Simulation summary

According to r²SCAN+rVV10, La32RuBi15Sb15Te (Pm-3m) has a crystal density of 7.09 g cm⁻³, a cohesive energy (E_coh) of 4.88 eV/atom and a total density of states (TDOS) at E_F of 0.049 per eV per atom.

At the r²SCAN+U level, AuTaWO6 (C2221) shows a cell volume per atom of 14 Å³/atom.

According to r²SCAN, orthorhombic AgCuS4W (I222, orthorhombic) has a calculated smallest valence-to-conduction band separation at the same k-point of 1.90 eV.

At the r²SCAN level, hexagonal B64CrHf15Mg16 (P6/mmm, hexagonal) (spin-restricted) shows a cell volume per atom of 10 Å³/atom.

At the r²SCAN level, BaPd4Al2Si2 (P4/mmm) shows a crystal density of 7.17 g cm⁻³, a cohesive energy (E_coh) of 4.66 eV/atom and a total density of states (TDOS) at E_F of 0.375 per eV per atom.

According to r²SCAN, rhombohedral BiSn2Sr (R-3m, rhombohedral) has a total magnetic moment per atom of 0.0 μB per atom.

At the G₀W₀@r²SCAN (with r²SCAN's spin-orbit coupling added) level, Sn4SF6 (R3) shows a calculated lowest direct energy gap at the G0W0 level including spin–orbit interaction of 4.20 eV and a calculated energy difference between the lowest direct and fundamental quasiparticle gaps (G₀W₀ including spin–orbit coupling) of 0.19 eV.

At the a fit to the RPA's screening (on r²SCAN's bands) level, CaBi2O(BO3)2 (Pnma) shows an inverse range of the dielectric screening of 1.35 Å⁻¹.

According to r²SCAN, orthorhombic Bi3Ca2F20K3Sr2 (Cmm2, orthorhombic) has a formation energy from the elements of -3.3 eV/atom.

At the HSE level, tetragonal BaBi2Mn2 (I4/mmm, tetragonal) shows a calculated energy gap of 0.7 eV.

At the r²SCAN level, the (10-11) surface of Nb9B2N8 (P-6m2) shows a surface energy σ of 2.7 J/m².

According to r²SCAN+rVV10, Na3VSe4 (R3c) has a crystal density of 3.74 g cm⁻³, an E_compound − E_competing phases of -8 meV atom⁻¹ and a cohesive energy (E_coh) of 3.47 eV/atom.